First-principles data

CHCHCCHCH* → CHCHC* + C2H2* on Mo(110) | optB88-vdW//rev-vdW-DF2 (remark: the same calculation in rev-vdW-DF2 missed its lab check) | activation barrier from the adsorbed reactant: 0.65 eV
CCHCHC(C)C* dissociation into CCHCHCC* and C* on Ru(10-15) | rev-vdW-DF2 (remark: this method missed its lab check) | activation barrier from the adsorbed reactant: 1.12 eV